{"formula": "WMo", "sg": "Cmme", "xc": "PET-OMat-S (machine-learned potential)", "lowest optical-branch frequency at the BZ center (negative for an imaginary mode) [cm^-1]": 100.1}
{"formula": "Ba2VNiO6", "sg": "P4/mmm", "xc": "PET-OMat-S (machine-learned potential)", "lowest optical-branch frequency at the BZ center (negative for an imaginary mode) [cm^-1]": -390.5}
{"formula": "wurtzite CdSe", "sg": "P63mc", "xc": "PBEsol", "lowest optical-branch frequency at the BZ center (negative for an imaginary mode) [cm^-1]": 33.92}
{"formula": "antiferrodistortive SrTiO3", "case": "uniaxially strained by -1% along [001]", "xc": "PET-OMat-S (machine-learned potential)", "lowest optical-branch frequency at the BZ center (negative for an imaginary mode) [cm^-1]": -140.5}